Compound, Space group, System, Functional, Remark, Result
calcium carbonate-IIIb, -, -, DD-r2SCANH, -, theoretical largest energy gap near the Fermi level 9.538 eV; theoretical energy gap between occupied and unoccupied states 9.538 eV
CuAlTiS4, "Imma, orthorhombic", "neutral Va_{S} (next to 1 Al, 1 Cu and 2 Ti), 28 atoms per supercell", mTASK, -, electronic density of states near the Fermi level (within about 0.4 eV) 0.218 states/eV per atom
ordered Hf0.5Ti0.5S1.25Se0.75, "Pm, monoclinic", "Bi_{Se} (site 1 of 3), 1 out of 6", TM, doubtful: it includes the strain energy of another functional's geometry, substitutional energy 2.27 eV
MgPb2Sn2Se5, Imm2, -, LAK, -, directionally averaged hole effective mass (harmonic mean) 0.208 m₀
Sr2ZrMnO6, "Fm-3m, cubic", "La_{Sr}, 1 out of 8", optB86b-vdW+U, not the ground state, net spin magnetisation per cell 13 μB; largest single-site spin moment (m_max) 3.223 μB
Fe13Ga9, "C2/m, monoclinic", "neutral H_{i}, 44 atoms per supercell", r2SCAN+rVV10, -, electronic density of states near the Fermi level (within about 0.4 eV) 0.476 states/eV per atom; spin polarization around the Fermi energy -36.76 %; net spin magnetisation per cell 64.62 μB; largest single-site spin moment (m_max) 2.795 μB
Al5AsTe4, "Immm, orthorhombic", -, PET-OMAD-S (machine-learned potential), -, compression modulus 58 GPa
Ba3Bi4O12, "Im-3, cubic", "neutral Va_{Ba}, 38 atoms per supercell", PBEsol, -, "avg. 1NN radial relaxation around the defect (+ outward, − inward) 0.212 angstrom; largest displacement magnitude among host-lattice atoms 0.348 angstrom"